Calculated properties

| Crystal | Symmetry | Method | Result |
|---|---|---|---|
| K5Tl3O (potassium thallium oxide) | Cmcm, No. 63 | DFT (r2SCAN) | O 2p electron count per atom (filled states) 5.4; occupied O 2p band centre relative to the VBM -1.71 eV |
| C6H5IO | P2_12_12_1, No. 19 | r²SCAN+rVV10 | I 5p electron count per atom (filled states) 4.9; occupied I 5p band centre relative to the VBM -1.55 eV |
| Pt2Ge5 (platinum germanide) | C2/c, No. 15 | DFT (r2SCAN) | Pt 5d electron count per atom (filled states) 8.8; centre of gravity of the occupied Pt 5d states with respect to the Fermi energy -4.40 eV; Ge 4s electron count per atom (filled states) 1.5; centre of gravity of the occupied Ge 4s states with respect to the Fermi energy -8.44 eV; Ge 4p electron count per atom (filled states) 2.5; centre of gravity of the occupied Ge 4p states with respect to the Fermi energy -4.14 eV |
| Zr-Mn-Ru-Rh compound ZrMnRuRh | F-43m, No. 216 | DFT (r2SCAN) | Zr 4d electron count per atom (filled states) 2.9; centre of gravity of the occupied Zr 4d states with respect to the Fermi energy -2.84 eV; Mn 3d electron count per atom (filled states) 5.5; centre of gravity of the occupied Mn 3d states with respect to the Fermi energy -2.76 eV; Ru 4d electron count per atom (filled states) 7.6; centre of gravity of the occupied Ru 4d states with respect to the Fermi energy -2.08 eV |
| C38H16Cl8O4S4 | P-1, No. 2 | r²SCAN+rVV10 | S 3p electron count per atom (filled states) 3.7; occupied S 3p band centre relative to the VBM -5.13 eV; Cl 3p electron count per atom (filled states) 5.0; occupied Cl 3p band centre relative to the VBM -4.64 eV |
| La-Pt-Ga compound LaPt3Ga5 | Pnma, No. 62 | DFT (r2SCAN) | Ga 4s electron count per atom (filled states) 1.1; centre of gravity of the occupied Ga 4s states with respect to the Fermi energy -6.86 eV; Ga 4p electron count per atom (filled states) 2.1; centre of gravity of the occupied Ga 4p states with respect to the Fermi energy -3.99 eV |
| Ti-Co-Ni compound TiCoNi2 | P4/mmm, No. 123 | DFT (r2SCAN) | Ti 3d electron count per atom (filled states) 3.0; centre of gravity of the occupied Ti 3d states with respect to the Fermi energy -2.86 eV; Co 3d electron count per atom (filled states) 7.9; centre of gravity of the occupied Co 3d states with respect to the Fermi energy -2.15 eV; Ni 3d electron count per atom (filled states) 8.8; centre of gravity of the occupied Ni 3d states with respect to the Fermi energy -2.48 eV |
| Sr2AgAu7 | P-4m2 | DFT (r2SCAN) | Ag 4d electron count per atom (filled states) 9.9; centre of gravity of the occupied Ag 4d states with respect to the Fermi energy -4.66 eV; Au 5d electron count per atom (filled states) 9.8; centre of gravity of the occupied Au 5d states with respect to the Fermi energy -4.48 eV |
| ordered Ti2Ge0.5Si0.5N | P-6m2, No. 187 | DFT (r2SCAN) | Si 3p electron count per atom (filled states) 2.9; centre of gravity of the occupied Si 3p states with respect to the Fermi energy -3.78 eV; N 2p electron count per atom (filled states) 4.1; centre of gravity of the occupied N 2p states with respect to the Fermi energy -5.76 eV |
| PbGa2S4 (lead gallium sulfide) | Fddd, No. 70 | DFT (r2SCAN) | Pb 6s electron count per atom (filled states) 2.0; occupied Pb 6s band centre relative to the VBM -6.51 eV; Pb 6p electron count per atom (filled states) 1.3; Ga 4s electron count per atom (filled states) 0.9; occupied Ga 4s band centre relative to the VBM -7.11 eV; Ga 4p electron count per atom (filled states) 1.7 |
| AgCoCl4 | P2/c | r²SCAN+U+rVV10 | Ag 4d electron count per atom (filled states) 9.5; occupied Ag 4d band centre relative to the VBM -3.30 eV; Co 3d electron count per atom (filled states) 7.2; occupied Co 3d band centre relative to the VBM -3.50 eV; Cl 3p electron count per atom (filled states) 5.5; occupied Cl 3p band centre relative to the VBM -2.65 eV |
| C32H28Br2CuN4 | P-1 | r²SCAN+rVV10 | C 2p electron count per atom (filled states) 2.8; occupied C 2p band centre relative to the VBM -5.24 eV; Br 4p electron count per atom (filled states) 5.6; occupied Br 4p band centre relative to the VBM -1.23 eV |
| Ba6MgAg5 | Cmmm | DFT (r2SCAN) | Ba 5p electron count per atom (filled states) 6.0; centre of gravity of the occupied Ba 5p states with respect to the Fermi energy -14.35 eV; Ag 4d electron count per atom (filled states) 9.9; centre of gravity of the occupied Ag 4d states with respect to the Fermi energy -4.78 eV |
| Zn3GeTe2F6 | C2, No. 5 | DFT (r2SCAN) | Zn 3d electron count per atom (filled states) 10; occupied Zn 3d band centre relative to the VBM -5.97 eV; Ge 4s electron count per atom (filled states) 0.5; occupied Ge 4s band centre relative to the VBM -9.65 eV; Ge 4p electron count per atom (filled states) 0.7; occupied Ge 4p band centre relative to the VBM -6.75 eV |
| Sr3LaMn2Ti2O12 | P1, No. 1 | r²SCAN+U | La 5d electron count per atom (filled states) 1.1; occupied La 5d band centre relative to the VBM -3.55 eV; La 4f electron count per atom (filled states) 0.2; occupied La 4f band centre relative to the VBM -2.56 eV; Mn 3d electron count per atom (filled states) 4.8; occupied Mn 3d band centre relative to the VBM -4.27 eV |
| Mn-Pd-Cu-Au compound MnPd2Cu2Au | Pmc2_1, No. 26 | DFT (r2SCAN) | Au 5d electron count per atom (filled states) 9.7; centre of gravity of the occupied Au 5d states with respect to the Fermi energy -5.04 eV |
| CaLaRh5As2 (calcium lanthanum rhodium arsenide) | P4/mmm, No. 123 | DFT (r2SCAN) | La 5d electron count per atom (filled states) 2.3; centre of gravity of the occupied La 5d states with respect to the Fermi energy -2.45 eV; La 4f electron count per atom (filled states) 0.3; centre of gravity of the occupied La 4f states with respect to the Fermi energy -1.77 eV; Rh 4d electron count per atom (filled states) 8.4; centre of gravity of the occupied Rh 4d states with respect to the Fermi energy -2.24 eV |
| Sr2FeTaO6 (strontium iron tantalum oxide) | P2_1/c, No. 14 | r²SCAN+U | Fe 3d electron count per atom (filled states) 5.6; occupied Fe 3d band centre relative to the VBM -5.51 eV; Ta 5d electron count per atom (filled states) 2.4; occupied Ta 5d band centre relative to the VBM -3.68 eV; O 2p electron count per atom (filled states) 5.1; occupied O 2p band centre relative to the VBM -2.20 eV |
| Cs2RbGaO3 | C2/m | DFT (r2SCAN) | Ga 4p electron count per atom (filled states) 0.8; occupied Ga 4p band centre relative to the VBM -2.14 eV; O 2p electron count per atom (filled states) 5.2; occupied O 2p band centre relative to the VBM -0.95 eV |
| La3Cu2Ag | P-3m1 | DFT (r2SCAN) | Ag 4d electron count per atom (filled states) 9.7; centre of gravity of the occupied Ag 4d states with respect to the Fermi energy -5.21 eV |
| Sc-Ag-In compound Sc4AgIn | C2/m, No. 12 | DFT (r2SCAN) | Sc 3d electron count per atom (filled states) 1.8; centre of gravity of the occupied Sc 3d states with respect to the Fermi energy -1.30 eV; Ag 4d electron count per atom (filled states) 9.7; centre of gravity of the occupied Ag 4d states with respect to the Fermi energy -5.27 eV; In 5s electron count per atom (filled states) 1.3; centre of gravity of the occupied In 5s states with respect to the Fermi energy -5.89 eV |
| Sc-Co-Rh-In compound ScCoRhIn | F-43m, No. 216 | DFT (r2SCAN) | In 5s electron count per atom (filled states) 1.2; centre of gravity of the occupied In 5s states with respect to the Fermi energy -6.34 eV; In 5p electron count per atom (filled states) 2.5; centre of gravity of the occupied In 5p states with respect to the Fermi energy -2.86 eV |
| La2Cu4Ge3As | P4mm, No. 99 | DFT (r2SCAN) | As 4p electron count per atom (filled states) 3.8; centre of gravity of the occupied As 4p states with respect to the Fermi energy -4.09 eV |
| Ta-Mo-Fe compound Ta6Mo3Fe | P2_1/m, No. 11 | DFT (r2SCAN) | Ta 5d electron count per atom (filled states) 4.0; centre of gravity of the occupied Ta 5d states with respect to the Fermi energy -2.10 eV; Mo 4d electron count per atom (filled states) 5.3; centre of gravity of the occupied Mo 4d states with respect to the Fermi energy -2.10 eV; Fe 3d electron count per atom (filled states) 6.8; centre of gravity of the occupied Fe 3d states with respect to the Fermi energy -2.05 eV |